| Compound | Space group | Theory | Remark | top zone-centre optical mode [1/cm] |
|---|---|---|---|---|
| trigonal ordered ZnSe₀.₅Te₀.₅ | P3m1, trigonal | SG4 | without LO-TO splitting | 227 |